DFT results

Compound & System & Functional & Remark & Orientationally averaged ε_∞ \\
\hline
tetragonal Hf₀.₅Zr₀.₅O₂ in P42/nmc with Al at 6.25% and Si at 3.12% of the cation sites and O vacancies at 1.56% of the O sites for charge neutrality & stress-free, one quasi-random Zr15Hf14Al2SiO63 cell & r2SCAN+rVV10 & not checked against measurements; the tetragonal cell is distorted, and is tetragonal only on average & 4.72 \\
P21/c-phase HfO₂ with 6.25% of the cation sites taken by Sc and 3.12% of the anion sites taken by F & stress-free, one quasi-random Hf30Sc2O62F2 cell & GGA-PBEsol & not checked against measurements & 4.88 \\